Simulation summary

* MoO2Cl2 adsorbed on Mo(321) precovered with 10.8 O per nm², 1.11 nm² cell: rev-vdW-DF2 (remark: this method missed its lab check on clean surfaces; the layer rearranges into a higher form than its reference, and a lower one may exist; an adsorbed state may be short-lived; it may split as it lands) shift in adsorption energy vs. the clean surface (positive if weaker) 3.54 eV
* Al(CH3)3 adsorbed on Al-terminated θ-CuAl2(001) precovered with 8.2 Cl per nm², 1.46 nm² cell: r2SCAN+rVV10//rev-vdW-DF2 (remark: the same calculation in rev-vdW-DF2 missed its lab check on clean surfaces; the surface itself rearranges; it binds differently on the clean surface) shift in adsorption energy vs. the clean surface (positive if weaker) 0.44 eV